amorphous 65Al2O3-24P2O5-11B2O3 (mol%) by r2SCAN+rVV10 (remark: a learned potential made the glass) -> average Al Born effective charge Z* 2.78 e, average B Born effective charge Z* 2.20 e, average O Born effective charge Z* -1.67 e, average P Born effective charge Z* 3.53 e
amorphous In8Se72Te20 by r2SCAN+rVV10 (remark: a learned potential made the glass) -> average In Born effective charge Z* 3.04 e, average Se Born effective charge Z* -0.71 e, average Te Born effective charge Z* 1.35 e
amorphous As27Se73 by r2SCAN+rVV10 (remark: a learned potential made the glass) -> average As Born effective charge Z* 1.73 e, average Se Born effective charge Z* -0.64 e
amorphous 42.4ZrO2-17.6Ta2O5-25.9GeO2-14.1TeO2 (mol%) by r2SCAN+rVV10 (remark: a learned potential made the glass) -> average Ge Born effective charge Z* 3.86 e, average O Born effective charge Z* -2.29 e, average Ta Born effective charge Z* 5.69 e, average Te Born effective charge Z* 4.18 e, average Zr Born effective charge Z* 5.20 e
amorphous 95HfO2-5ZrO2 (mol%) by r2SCAN+rVV10 (remark: a learned potential made the glass) -> average Hf Born effective charge Z* 5.00 e, average O Born effective charge Z* -2.50 e, average Zr Born effective charge Z* 5.08 e
amorphous 50HfO2-31ZrO2-19SiO2 (mol%) by r2SCAN+rVV10 (remark: a learned potential made the glass) -> average Hf Born effective charge Z* 4.98 e, average O Born effective charge Z* -2.36 e, average Si Born effective charge Z* 3.63 e, average Zr Born effective charge Z* 5.06 e
amorphous 61.9Nb2O5-17.1La2O3-11.4Bi2O3-9.5SiO2 (mol%) by r2SCAN+rVV10 (remark: a learned potential made the glass) -> average Bi Born effective charge Z* 4.43 e, average La Born effective charge Z* 4.56 e, average Nb Born effective charge Z* 5.79 e, average O Born effective charge Z* -2.45 e, average Si Born effective charge Z* 3.94 e
amorphous Si0.93Al0.07O0.122N1.229 by r2SCAN+rVV10 (remark: a learned potential made the glass) -> average Al Born effective charge Z* 2.88 e, average N Born effective charge Z* -2.44 e, average O Born effective charge Z* -2.08 e, average Si Born effective charge Z* 3.28 e
amorphous 64.5HfO2-26.2TiO2-9.3Ta2O5 (mol%) by r2SCAN+rVV10 (remark: a learned potential made the glass) -> average Hf Born effective charge Z* 5.17 e, average O Born effective charge Z* -2.52 e, average Ta Born effective charge Z* 6.07 e, average Ti Born effective charge Z* 4.87 e
amorphous H40N30B20Si10 at 1.727 g/cm³ by r2SCAN+rVV10 (remark: a learned potential made the glass) -> average B Born effective charge Z* 1.74 e, average H Born effective charge Z* -0.12 e, average N Born effective charge Z* -1.86 e, average Si Born effective charge Z* 2.62 e
amorphous 84.4SnO2-15.6Al2O3 (mol%) by r2SCAN+rVV10 (remark: a learned potential made the glass) -> average Al Born effective charge Z* 3.01 e, average O Born effective charge Z* -2.03 e, average Sn Born effective charge Z* 4.07 e
amorphous Si0.75Al0.25O0.768N0.738 by r2SCAN+rVV10 (remark: a learned potential made the glass) -> average Al Born effective charge Z* 2.74 e, average N Born effective charge Z* -2.22 e, average O Born effective charge Z* -1.89 e, average Si Born effective charge Z* 3.20 e
amorphous 82SiO2-6P2O5-8.7MgO-3.3K2O (mol%) by r2SCAN+rVV10 (remark: a learned potential made the glass) -> average K Born effective charge Z* 1.19 e, average Mg Born effective charge Z* 1.98 e, average O Born effective charge Z* -1.59 e, average P Born effective charge Z* 3.37 e, average Si Born effective charge Z* 3.18 e
amorphous 51Al2O3-33La2O3-16Ta2O5 (mol%) by r2SCAN+rVV10 (remark: a learned potential made the glass) -> average Al Born effective charge Z* 2.79 e, average La Born effective charge Z* 4.08 e, average O Born effective charge Z* -2.18 e, average Ta Born effective charge Z* 5.27 e
amorphous 87SiO2-13GeO2 (mol%) by r2SCAN+rVV10 (remark: a learned potential made the glass; the cells have voids) -> average Ge Born effective charge Z* 3.14 e, average O Born effective charge Z* -1.61 e, average Si Born effective charge Z* 3.24 e
amorphous Ge20Se42Te38 by r2SCAN+rVV10 (remark: a learned potential made the glass) -> average Ge Born effective charge Z* 2.44 e, average Se Born effective charge Z* -1.27 e, average Te Born effective charge Z* 0.12 e